Simulation summary

Q: What does r²SCAN give for a Ga atom (bonded to 4 O; 3.77 Å from the defect) at an O vacancy (charge +2; the missing O was bonded to 1 Ga and 3 Zn; nearest metals Zn at 1.8 Å, Ga at 2.0 Å, Zn at 2.8 Å, Zn at 2.8 Å and In at 3.5 Å) in amorphous InGaZnO4 of low density (5.24 g/cm³) (remark: such values missed their lab check; a learned potential made the glass; includes a lasting rearrangement of the glass)?
A: The C_Q(⁷¹Ga) is -17.3 MHz and the quadrupolar asymmetry parameter ηQ is 0.23.